Computed values

crystal & symmetry & system & functional & remark & result \\
\hline
CdZr$_{2}$Mo & P4/mmm & - & MS-B86bl & - & mean density of states in a window of roughly ±0.2 eV centred on E$_{F}$ 0.840 states/eV per atom \\
Ta$_2$PbKO$_6$ & Fm$\bar{3}$m, no. 225 & +2% axial strain along [110] at fixed cross-section & DFT (PBEsol) & - & mean density of states in a window of roughly ±0.2 eV centred on E$_{F}$ 0.251 states/eV per atom; strain-induced change in total energy 4.689 meV/atom; uniaxial stress σ (positive in tension) 5.967 GPa \\
TaIr2Co & Amm2 & on the lattice of MoIr2Co & vdW-DF2 & - & mean density of states in a window of roughly ±0.2 eV centred on E$_{F}$ 0.576 states/eV per atom \\
Li8Pb & I4/mmm & - & LDA (VWN) & - & mean density of states in a window of roughly ±0.2 eV centred on E$_{F}$ 0.400 states/eV per atom \\
intermetallic Ti6IrBi & Pm-3 & at 6 GPa & DFT (PBEsol) & doubtful: the average over energy may be far from the value at the Fermi level itself, and can even change the other way & mean density of states in a window of roughly ±0.2 eV centred on E$_{F}$ 1.100 states/eV per atom \\
Ti2CoPt2CuAl2 & P-4m2 & +4.5% shear strain between [001] and [100] & r2SCAN meta-GGA & not the ground state & mean density of states in a window of roughly ±0.2 eV centred on E$_{F}$ 0.281 states/eV per atom; DOS spin polarization near E$_{F}$ 13.18 %; largest single-site spin moment (m$_{max}$) 1.707 μ_B \\
CoSc$_{2}$O & R$\bar{3}$m & - & SOGGA & - & mean density of states in a window of roughly ±0.2 eV centred on E$_{F}$ 0.675 states/eV per atom; average electron speed at the Fermi level 3.142 10⁵ m/s \\
Fe$_{2}$InSi & P4/mmm & using the Fe$_{2}$AlSi cell parameters & LDA (VWN) & - & mean density of states in a window of roughly ±0.2 eV centred on E$_{F}$ 0.888 states/eV per atom; average electron speed at the Fermi level 2.350 10⁵ m/s; DOS spin polarization near E$_{F}$ -27.79 %; largest single-site spin moment (m$_{max}$) 0.169 μ_B \\
ZrW$_{2}$TiC$_{4}$ & C2/m & +2.4% biaxial strain parallel to (001), zero out-of-plane strain & r2SCAN meta-GGA & - & mean density of states in a window of roughly ±0.2 eV centred on E$_{F}$ 0.332 states/eV per atom; strain-induced change in total energy 28.06 meV/atom; mean biaxial stress (tension positive) 16.17 GPa \\
CTe2 & P-3m1 & - & rev-vdW-DF2 & - & mean density of states in a window of roughly ±0.2 eV centred on E$_{F}$ 0.617 states/eV per atom; average electron speed at the Fermi level 6.806 10⁵ m/s \\
Co$_{2}$NiSn & P4/mmm & - & PBEsol+SOC & - & mean density of states in a window of roughly ±0.2 eV centred on E$_{F}$ 1.521 states/eV per atom; largest single-site spin moment (m$_{max}$) 1.193 μ_B; maximum on-site orbital magnetic moment (absolute value) 0.088 μ_B \\
Pt$_{3}$Al & Pm$\bar{3}$m & ε$_{biax}$ = -1% in the (111) plane & r2SCAN meta-GGA & - & mean density of states in a window of roughly ±0.2 eV centred on E$_{F}$ 0.638 states/eV per atom; average electron speed at the Fermi level 4.037 10⁵ m/s; strain-induced change in total energy 4.312 meV/atom; mean biaxial stress (tension positive) -4.826 GPa \\
Ti2CrGa2 & P4/mbm & - & PBEsol+SOC & - & mean density of states in a window of roughly ±0.2 eV centred on E$_{F}$ 0.915 states/eV per atom; largest single-site spin moment (m$_{max}$) 2.166 μ_B; maximum on-site orbital magnetic moment (absolute value) 0.017 μ_B \\
NiBiNO & P4/nmm & at p = 12 GPa & r2SCAN meta-GGA & - & mean density of states in a window of roughly ±0.2 eV centred on E$_{F}$ 0.214 states/eV per atom \\
Co$_{2}$PtCu$_{2}$ & R$\bar{3}$m & - & r2SCAN meta-GGA & - & mean density of states in a window of roughly ±0.2 eV centred on E$_{F}$ 0.644 states/eV per atom; DOS spin polarization near E$_{F}$ -56.66 %; largest single-site spin moment (m$_{max}$) 1.965 μ_B \\
Cu$_{2}$V$_{2}$Se$_{3}$S$_{3}$ & Pm & -1.5% [001] uniaxial strain & optB88-vdW & - & mean density of states in a window of roughly ±0.2 eV centred on E$_{F}$ 0.574 states/eV per atom \\
Fe & Fm$\bar{3}$m & uniaxial ε_[111] = +1.5%, ε$_{⊥}$ = 0 & GW (G₀W₀@PBE) & doubtful: the k-mesh, or the interpolation on it, may be too coarse & mean density of states in a window of roughly ±0.2 eV centred on E$_{F}$ 1.597 states/eV per atom \\
LuCuBi$_{2}$ & P4/nmm & using the LuCuSb$_{2}$ cell parameters & DFT (PBEsol) & - & mean density of states in a window of roughly ±0.2 eV centred on E$_{F}$ 0.262 states/eV per atom \\
Ba2Au3In4Ga & P-4m2 & - & DFT-LDA & - & mean density of states in a window of roughly ±0.2 eV centred on E$_{F}$ 0.548 states/eV per atom \\
ZrTiSe$_{2}$Te$_{2}$ & P$\bar{3}$m1 & - & r2SCAN+rVV10 & - & mean density of states in a window of roughly ±0.2 eV centred on E$_{F}$ 0.428 states/eV per atom \\
Ti$_{3}$PbO & Pm$\bar{3}$m & using the Ti$_{3}$SnO cell parameters & MS-B86bl & - & mean density of states in a window of roughly ±0.2 eV centred on E$_{F}$ 0.811 states/eV per atom; DOS spin polarization near E$_{F}$ -12.99 %; largest single-site spin moment (m$_{max}$) 0.797 μ_B \\
Sn$_{4}$GeSiC$_{2}$ & Pm & at p = 8 GPa & TM & - & mean density of states in a window of roughly ±0.2 eV centred on E$_{F}$ 0.237 states/eV per atom \\
CoGaGe & P4/nmm & -2.4% biaxial strain in the (001) plane & PBEsol+SOC & - & mean density of states in a window of roughly ±0.2 eV centred on E$_{F}$ 0.467 states/eV per atom; largest single-site spin moment (m$_{max}$) 0.382 μ_B; maximum on-site orbital magnetic moment (absolute value) 0.020 μ_B \\
NiAg$_{2}$CuIn$_{2}$ & P3m1 & -4.5% biaxial strain parallel to (0001), zero out-of-plane strain & r2SCAN meta-GGA & - & mean density of states in a window of roughly ±0.2 eV centred on E$_{F}$ 0.273 states/eV per atom; strain-induced change in total energy 66.12 meV/atom; mean biaxial stress (tension positive) -16.05 GPa \\
Fe2Au6Ag & C2/m & - & r2SCAN meta-GGA & - & mean density of states in a window of roughly ±0.2 eV centred on E$_{F}$ 0.631 states/eV per atom; DOS spin polarization near E$_{F}$ -63.47 %; largest single-site spin moment (m$_{max}$) 3.514 μ_B \\
Y4SnSbS2 & P2/m, #10 & - & DFT (PBEsol) & - & mean density of states in a window of roughly ±0.2 eV centred on E$_{F}$ 0.426 states/eV per atom; VRH shear modulus G 39.41 GPa; modulus of elasticity (Hill average) 100.7 GPa; Poisson's ratio (Hill) 0.277; longitudinal acoustic velocity (polycrystalline average) 4.772 km/s; polycrystalline transverse sound velocity 2.649 km/s \\
Cs$_{2}$PtF$_{5}$ & P4/mmm & using the Fr$_{2}$PtF$_{5}$ cell parameters & DFT (PBEsol) & - & mean density of states in a window of roughly ±0.2 eV centred on E$_{F}$ 0.062 states/eV per atom \\
BaRhRuSn$_{2}$ & P4/nmm & - & SCAN & doubtful: the k-mesh, or the interpolation on it, may be too coarse & mean density of states in a window of roughly ±0.2 eV centred on E$_{F}$ 0.679 states/eV per atom \\
GeSe & Pmma & on the lattice of GeS & HSE06+D3(BJ) & - & mean density of states in a window of roughly ±0.2 eV centred on E$_{F}$ 0.028 states/eV per atom \\
Zr$_{2}$RuGe$_{2}$ & P4/mbm & +1% [110] uniaxial strain & r2SCAN+SOC & - & mean density of states in a window of roughly ±0.2 eV centred on E$_{F}$ 0.316 states/eV per atom; strain-induced change in total energy 1.386 meV/atom; uniaxial stress σ (positive in tension) 2.552 GPa \\
Nb3GaN & Cmcm & - & AM05 & - & mean density of states in a window of roughly ±0.2 eV centred on E$_{F}$ 0.492 states/eV per atom \\
VPt$_{4}$Ge$_{3}$ & I4/mmm & using the VRu$_{4}$Ge$_{3}$ cell parameters & SCAN & - & mean density of states in a window of roughly ±0.2 eV centred on E$_{F}$ 0.395 states/eV per atom; DOS spin polarization near E$_{F}$ 24.98 %; largest single-site spin moment (m$_{max}$) 1.857 μ_B \\